## gaseous Ga(CF3)3, name: tris(trifluoromethyl)gallium
ωB97X-D3(BJ) results
q_Hirshfeld(Ga): 0.52 e
Hirshfeld charge on each trifluoromethyl ligand: -0.17 e

## the reaction CH2CHC* → CHCHC* + H* on Ir(211)
rev-vdW-DF2 results
dTS(C-H), breaking bond: 1.44 Å
rigid-slab imaginary frequency at the first-order saddle point, given as a positive number: 701 cm⁻¹
Bader charge on the adsorbate in the transition state (net): -0.45 e
change in forward activation energy on including zero-point energy: -0.12 eV

## gas-phase ion-pair formation e⁻ + InMe3(OMe2) → InMe3⁻ + Me2O⁺ + e⁻
r2SCAN-D4//ωB97X-D3(BJ) results
remark: not checked against measurements
thermodynamic energy threshold E_thr at 0 K: 9.65 eV

## gaseous IrCp(OH2), name: aqua(cyclopentadienyl)iridium
ωB97M-V//ωB97X-D3(BJ) results
remark: not checked against measurements; a ground state's spin is unsure; spin-contaminated
E(neutral) − E(anion) with both at the neutral equilibrium geometry: 0.20 eV